{"formula": "ZrTi5Co4Si6", "sg": "Amm2", "xc": "DFT-PBEsol", "E_f [eV atom⁻¹]": -0.86}
{"formula": "Ca2AgAu3Ge2S8", "sg": "P2", "xc": "BLYP", "remark": "doubtful: it includes the strain energy of another functional's geometry", "E_f [eV atom⁻¹]": -0.71}
{"formula": "monoclinic ordered In0.25Ga0.75Te0.5Se0.5", "sg": "Cm, no. 8", "xc": "DFT-r2SCAN", "remark": "doubtful: it includes the strain energy of another functional's geometry", "E_f [eV atom⁻¹]": -0.50}
{"formula": "Al2TaNbO8", "sg": "Cm", "xc": "rev-vdW-DF2", "remark": "doubtful: it includes the strain energy of another functional's geometry", "E_f [eV atom⁻¹]": -3.10}
{"formula": "GaAlP2", "sg": "P21/m", "xc": "DFT (LDA)", "remark": "doubtful: it includes the strain energy of another functional's geometry", "E_f [eV atom⁻¹]": -0.30}
{"formula": "tetragonal SrPdAuSn2", "sg": "P4/nmm, no. 129", "xc": "DFT-HSE06", "remark": "doubtful: it includes the strain energy of another functional's geometry", "E_f [eV atom⁻¹]": -0.69}
{"formula": "tetragonal barium chromate", "sg": "I41/amd, no. 141", "xc": "DFT-PBEsol", "E_f [eV atom⁻¹]": -2.40, "expt.": "BaCrO4 (Pnma): formation enthalpy = -1446 kJ/mol (298 K)"}
{"formula": "orthorhombic La3ScH4I8", "sg": "Imm2, no. 44", "xc": "DFT (LDA)", "remark": "doubtful: it includes the strain energy of another functional's geometry", "E_f [eV atom⁻¹]": -1.59}
{"formula": "trigonal Ba2Ca7", "sg": "P-31m, no. 162", "xc": "PET-OMat-S (machine-learned potential)", "E_f [eV atom⁻¹]": 0.04}
{"formula": "SnGe8C", "sg": "Cm", "xc": "MACE-MPA-0 (machine-learned potential)", "E_f [eV atom⁻¹]": 0.23}
{"formula": "trigonal Nb3W2Mo4", "sg": "P-3m1, no. 164", "xc": "DFT-HSE06", "remark": "doubtful: it includes the strain energy of another functional's geometry", "E_f [eV atom⁻¹]": -0.11}
{"formula": "orthorhombic Pd6NiIn5", "sg": "Immm, no. 71", "xc": "DFT-r2SCAN", "E_f [eV atom⁻¹]": -0.47}